NaPrS2 [R-3m] / r²SCAN / nearest neighbours (Pr–S) 2.87 Å / nearest neighbours (Na–S) 2.97 Å